Within ωB97M-V/SMD//B3LYP-D4, the second intermediate in the aqueous cleavage of the Ge-N bond of GeF3-NHGe(OH)3 (a cluster model of the oxidised surface of a nitride of Ge) by water (3 further explicit waters, in pure water, associative path; at this point: adduct) is found to have a WBI of the Ge–N bond to the leaving group of 0.81, an IAO atomic charge at the Ge centre of 1.81 e, an IAO partial charge of the leaving nitrogen atom of -1.09 e and a Wiberg index of the Ge–O bond just formed of 0.71.